DFT results

| formula | case | functional | remark | ΔE_ads for the molecularly adsorbed state (negative = stable) [eV] |
|---|---|---|---|---|
| amorphous SiO2 with 4.1 OH per nm² | tricarbonyl(1,3-cyclohexadiene)ruthenium adsorbed on a full inhibitor layer of butylphosphonic acid (bound by BuPO3H2 + OH* → PC4H10O3* + H2O; 3.4 per nm²), 1.45 nm² cell | r2SCAN+rVV10 | not checked against measurements; one patch of a glass that a learned potential made; the slab has a lower form | -0.77 |